Compound; Case; Method; Remark; -1/-2 trap level above the valence band edge of amorphous La2O3 [eV]
an O vacancy near the interface of amorphous La2O3 on amorphous SiO2; 3.3 Å into the amorphous SiO2 from interface 1, at a site bonded to 2 Si; TASK; "one site in one model; a metastable level in HSE06; not converged with the cell's size; the same calculation in HSE06 missed its lab check"; 3.12